Calculated properties

Compound; Symmetry; Case; Method; Remark; Result
gaseous InCl(PH3); -; name: chloro(phosphine)indium; ωB97M-V//ωB97X-D3(BJ); -; "In 5p share of the extra electron's orbital in the relaxed anion 91 %; root-mean-square radius of the extra electron's orbital in the relaxed anion 2.7 Å"
the reaction SiHN(C(CH3)(NCH(CH3)2))(CH(CH3)2)* → SiN(C(CH3)(NCH(CH3)2))(CH(CH3)2)* + H* on Ni/Si-terminated NiSi(111); -; -; harmonic transition-state theory on optB88-vdW//rev-vdW-DF2; "the same calculation in rev-vdW-DF2 missed its lab check on barriers; the surface itself rearranges"; "log10 of the forward rate constant in s⁻¹ (200 °C) 12.7; log10 of the forward rate constant in s⁻¹ (300 °C) 12.8; log10 of the forward rate constant in s⁻¹ (400 °C) 12.8; log10 of the backward rate constant in s⁻¹ (300 °C, per site at unit coverages) 6.2"
the aqueous cleavage of the Si-N bond of Si(NH2)2(OH)-NHSiH3 (a cluster model of silicon nitride) by F⁻; -; 3 further explicit waters, etchant at 1 mol/L, associative path; ωB97M-V/SMD//B3LYP-D4; "this method missed its lab check; the change with temperature is unreliable; ωB97M-V's Si-N barriers are far below those from measured etch rates"; "Gibbs energy barrier at 80 °C (largest rise from the reactants or any minimum reached first) 84.7 kJ/mol; log10 of the Eyring rate per bond in s⁻¹ (80 °C, 1 mol/L of etchant) 0.3"
Cl-covered Co(0001) (1.2 Cl atoms per nm² on the terrace); -; etch step *Co + *Cl → CoCl(g) (the Co is an adatom, and takes Cl from the terrace), surface area of 0.84 nm² per cell; r²SCAN+rVV10; "not checked against measurements; the open-shell product is less sure"; overall barrier (largest rise from any state to a later one, desorption included) 3.92 eV
amorphous In-Zn-O with In:Zn = 1:1; -; Zn atom (bonded to 5 O at 1.92 to 2.29 Å), defect-free, melt-quenched sample 2; HSE06 on r²SCAN geometries; "such values missed their lab check; a learned potential made the glass; the sign means little, as η is near 1"; quadrupole coupling C_Q of ⁶⁷Zn 17.8 MHz
the reaction AlH2(EtCp)* → AlH(EtCp)* + H* on Al/Ni-terminated NiAl(110); -; -; r²SCAN+rVV10//rev-vdW-DF2; "the same calculation in rev-vdW-DF2 missed its lab check; no saddle, as the path falls straight to the products"; "energy of the proposed path's top above the adsorbed reactant 0.09 eV; energy of the proposed path's top relative to the gas-phase reactant -2.65 eV"
free pair of neutral helium and technetium atoms; -; lowest electronic state found, relative to the separated-atom limit; scalar-relativistic LDA; not checked against measurements; "interaction energy (2.2 Å apart) 0.160 eV; interaction energy (2.4 Å apart) 0.077 eV; interaction energy (2.6 Å apart) 0.032 eV"
gas-phase dissociation S(OH)(OEt) → S(OH) + OEt; -; -; r²SCAN-D4//ωB97X-D3(BJ); "not checked against measurements; a structure keeps a stray imaginary mode"; bond dissociation energy at 0 K 2.53 eV
amorphous In-Ga-Zn oxide (In:Ga:Zn = 1:3:6); -; "Zn atom (neighbours O at 1.91, 1.96, 1.98 and 2.01 Å; nearest metal Zn at 2.86 Å; 3.26 Å from the defect) at interstitial H (charge 0; as H on metal; nearest metals Ga at 1.8 Å, Ga at 2.5 Å, Zn at 2.7 Å, Zn at 3.1 Å and Zn at 3.3 Å)"; HSE06 on r²SCAN geometries; "a learned potential made the glass; this form is never the stable one in HSE06"; "net s spin on the atom (in its PAW sphere) -0.002 electrons; net p spin on the atom (in its PAW sphere) -0.001 electrons; net d spin on the atom (in its PAW sphere) 0.003 electrons"
amorphous TiO2 with 4.1 OH/nm²; -; "reaction [C4H10O3P]H* + HfCl4 → [C4H10O3P]HfCl3* + HCl at a full inhibitor layer of butylphosphonic acid (bound by BuPO3H2 + OH* → PC4H10O3* + H2O; 3.4 per nm²), A = 1.46 nm² per cell"; r²SCAN+rVV10; "an unconfirmed saddle; one patch of a glass that a learned potential made"; "reacting H-Cl distance at the transition state 1.43 Å; reacting Hf-O distance at the transition state 2.17 Å; reacting O-H distance at the transition state 1.40 Å; reacting Hf-Cl distance at the transition state 2.70 Å"
an O vacancy holding two H in amorphous In-Ga-Zn oxide (In:Ga:Zn = 4:2:3); -; mean over sites; HSE06 (relaxed in HSE06) + transition-state theory with r²SCAN prefactors; "a learned potential made the glass; not checked against measurements; in r2SCAN it would probably ionise first at some sites"; "log10 of the lowest-barrier hop's rate per second (charge 0, H moves among the metals, at 100 °C) 4.4; log10 of the lowest-barrier hop's rate per second (charge 0, H moves among the metals, at 250 °C) 6.9; log10 of the lowest-barrier hop's rate per second (charge 0, H moves among the metals, at 400 °C) 7.8"
bare silicon (001) wafer surface, 2×1 reconstructed; -; reaction AsH3(g) → AsH2* + H* (dissociative adsorption) at the two atoms of one dimer (bare Si and bare Si), A = 2.36 nm² per surface cell; r²SCAN+rVV10; -; "length of the new As-Si bond in the product 2.38 Å; length of the new H-Si bond in the product 1.49 Å"
N at the coincidence interface of Cu(111) with Ta-terminated WC-type TaN(0001); -; one solute atom per 0.66 nm², matched at 4:3 surface cells, rotated by 30°, TaN strained by -0.6% and -0.6%; r2SCAN; "this method missed its lab check; an idealized interface, with no sites tried inside the TaN; the host has moments that may be an artifact; the conductor would break within itself first"; "Rice-Wang change in the work of separation per solute atom (negative if embrittling) (solute on the Cu fracture surface) 2.10 eV; change in the work of separation per area (solute on the Cu fracture surface) 0.51 J/m²"
TiTaN2; I41/amd; Mo on Ta's site, an ordered alloy; r2SCAN; -; "Bader charge of Mo 1.23 e; magnetic moment of Mo 0.0 μB; relaxation volume 0.8 Å³; shortest Mo-N distance 2.18 Å; shortest Mo-Ti distance 2.80 Å; shortest Mo-Ta distance 2.81 Å"
β-silicon nitride; P63/m; Se-for-N substitution, 3-fold Si-coordinated N site, mean distance 1.74 Å, total magnetic moment 0 μB for q = -1 and 1 μB for q = -2, metastable configuration for q = -1; r2SCAN; "it has rearranged away from the named sites; one charge is never the lowest (negative U); such energies were too low in their lab check"; "vertical emission energy if radiative (electron capture at charge -1) 0.24 eV; vertical photoionization energy (electron release from charge -2) 2.43 eV; vertical emission energy if radiative (hole capture at charge -2) 2.56 eV; vertical photoionization energy (hole release from charge -1) 4.75 eV"
V3CAs; Cmcm; relaxed using the r2SCAN functional, a the shortest axis and b the longest; r²SCAN + Boltzmann transport with a constant mean free path; this method missed its lab check; "ordinary weak-field Hall coefficient at 295 K (negative if electron-like) (field along a) -1.30 ×10⁻¹⁰ m³/C; ordinary weak-field Hall coefficient at 295 K (negative if electron-like) (field along b) -0.762 ×10⁻¹⁰ m³/C; ordinary weak-field Hall coefficient at 295 K (negative if electron-like) (field along c) -2.37 ×10⁻¹⁰ m³/C; ordinary weak-field Hall coefficient at 295 K (negative if electron-like) (averaged over directions) -1.48 ×10⁻¹⁰ m³/C"
gas-phase reaction Cu(NEtMe) → CuH + MeN=CHMe; -; -; r²SCAN-D4//PBE0-D3(BJ); not checked against measurements; reaction enthalpy at 298 K 59.3 kJ/mol
substitutional Cl at the Se site in a freestanding 2H-WSe2 monolayer under a tensile biaxial strain of 4%; -; -; r²SCAN+rVV10; "a shallow level, mostly set by the cell's size; depends on the cell's size; such values missed their lab check"; "transition level above valence band (+1/0) 0.71 eV; transition level below conduction band (+1/0) 0.40 eV; transition level relative to the vacuum level (+1/0) -4.69 eV"
a free-standing (101) film of 8 cation layers cut from polar orthorhombic (Pca21) ZrO2; -; polar axis c, with 4 H2O taken up on each face per 37 Å² cell; PBEsol on r²SCAN+rVV10 geometries; not checked against measurements; energy of the crystal that it was cut from relative to the bulk monoclinic (P21/c) phase 52.3 meV per cation
the gas-phase ion-pair formation e⁻ + RuO3F2 → RuO2F2⁺ + O⁻ + e⁻; -; -; r²SCAN-D4//ωB97X-D3(BJ); not checked against measurements; thermochemical threshold energy at 0 K 11.75 eV
Ti(OEt)4 adsorbed on α-cristobalite SiO2(101) with 4.9 single silanols per nm²; -; intact molecule, surface coverage 0.61 nm^-2; RPBE-D3//r²SCAN+rVV10; "the same calculation in r2SCAN+rVV10 missed its lab check; counts from the monomer, though the vapour can be largely dimers"; adsorption energy (negative if bound) -1.19 eV
monoclinic HfO2(010) between W(110) electrodes; -; model's 10 W atoms bonded to ten W and one O in the electrode in a stack; PBEsol on r²SCAN geometries; "atoms' shifts narrowly missed their lab check; one small model of the interface"; "mean initial-state W 4f binding-energy shift (relative to the mean line inside the electrode) 0.11 eV; lowest initial-state W 4f binding-energy shift (relative to the mean line inside the electrode) -0.14 eV; highest initial-state W 4f binding-energy shift (relative to the mean line inside the electrode) 0.31 eV"
clean Cu(111) surface; -; "reaction [C5H7O2]* + HfCp(NMe2)3 → NMe2* + [C5H7O2]Hf(C5H5)(NMe2)2* (HfCp(NMe2)3 = (cyclopentadienyl)tris(dimethylamido)hafnium) at a full inhibitor layer of acetylacetone (enol) (bound by Hacac → C5H7O2* + ½ H2; 2.7 per nm²), A = 1.48 nm² per cell"; r²SCAN+rVV10; "not checked against measurements; a product has no bond to the surface, and might desorb"; reaction energy (from the separated reactants to the adsorbed products) -1.46 eV
vapor-phase ligand metathesis of MoCl4 with SiH(CH3)3 giving MoHCl3 and SiCl(CH3)3; -; -; PW6B95-D3(BJ)//ωB97X-D3(BJ); not checked against measurements; activation enthalpy at 298 K (from separated reactants, triplet path) 63.2 kJ/mol
gas-phase reaction Hf(NH2)(OMe)3 → Hf(OMe)3 + NH2; -; -; PBE0-D3(BJ); not checked against measurements; "bond dissociation enthalpy at 298 K 413.8 kJ/mol; reaction entropy at 298 K and 1 bar 171 J/(mol K)"
1L-WS2 on polar 1L-CuInP2Se6; -; cells: 2×2 on 1×1, polar layer: strained to match, dipole toward WS2, Cu side at the interface; rev-vdW-DF2 with spin-orbit coupling; not checked against measurements; "valence band maximum relative to the vacuum above (at Γ in the supercell's folded zone) -5.459 eV; share of the valence band maximum on layer 1 from the bottom 100 %; share of the valence band maximum on layer 2 from the bottom 0.00 %; conduction band minimum relative to the vacuum above (at Γ in the supercell's folded zone) -4.461 eV; share of the conduction band minimum on layer 1 from the bottom 96 %; share of the conduction band minimum on layer 2 from the bottom 4 %"
elementary step COH* → OH* + C* over Ru(0001) in the presence of 9.8 preadsorbed O* per nm²; -; in-plane cell area 1.02 nm²; harmonic transition-state theory on optB88-vdW//rev-vdW-DF2; "the same calculation in rev-vdW-DF2 missed its lab check on clean surfaces' barriers; the barrier may be too high, as the path starts above the reactants' lowest state"; "log10 of the forward rate constant in s⁻¹ (200 °C) -9.9; log10 of the forward rate constant in s⁻¹ (300 °C) -5.9; log10 of the forward rate constant in s⁻¹ (400 °C) -3.0; log10 of the backward rate constant in s⁻¹ (300 °C, per site at unit coverages) 3.7"
free pair of neutral sulfur and selenium atoms; -; lowest electronic state found, relative to the separated-atom limit; scalar-relativistic r²SCAN; not checked against measurements; "interaction energy (0.5 Å apart) 1087.6 eV; interaction energy (0.6 Å apart) 601.1 eV; interaction energy (0.7 Å apart) 352.8 eV; interaction energy (0.8 Å apart) 221.4 eV; interaction energy (0.9 Å apart) 144.8 eV; interaction energy (1 Å apart) 95.56 eV"
the reaction Ta(CH3)3Cl2* + SiCl3* → Ta(CH3)3Cl* + SiCl4* on Si-terminated TaSi2(10-12); -; -; rev-vdW-DF2; -; "Ta-Cl distance in the transition state (breaking bond) 3.34 Å; Cl-Si distance in the transition state (forming bond) 2.20 Å; magnitude of the transition state's imaginary frequency (rigid slab) 115 cm-1; net Bader charge on the adsorbate in the transition state -0.93 e; zero-point correction to the forward barrier -0.01 eV"
gas-phase reaction BiCl3 + NH3 → BiCl2(NH2) + HCl; -; -; r²SCAN-D4//PBE0-D3(BJ); not checked against measurements; reaction enthalpy at 298 K 82.4 kJ/mol
MoSi2(10-11) surface reaction SiClOH* → SiOH* + Cl* (hexagonal crystal structure, Si-terminated slab); -; -; rev-vdW-DF2; not checked against measurements; reaction energy (each species adsorbed separately) -0.27 eV
m-hafnium oxide; -; N-for-O substitution, charge +2, spin 1/2, on the O site with 3 Hf at a mean 2.08 Å, about C1 symmetry, nucleus: Hf with 6 O at 2.03 to 2.28 Å and 1 N at 2.14 Å, 2.14 Å from the atom with the most spin; r²SCAN on HSE06 geometries; -; net spin on the atom (in its Voronoi cell) -0.007 electrons